DFT results

At the HSE06 ΔSCF on r2SCAN+rVV10 geometries level, a surface Al atom (bonded to 3 O and H; 0.3 Å above the adsorbate-free surface's top heavy atom; one of 2 alike) beside reacted SiH4 (split into SiH3 (on Al and O) and H (on Al)) on clean α-Al2O3(0001) (adsorbed at a surface density of 0.73 × 10¹⁴ per cm²) (remark: its lab check passed, but had no case like this; its calibration, in a metal, may not carry over; other products may be lower) shows an Al 2p3/2 core ionization energy (relative to the vacuum level of the surface with no adsorbate, calibrated using one experimental peak) of 78.62 eV.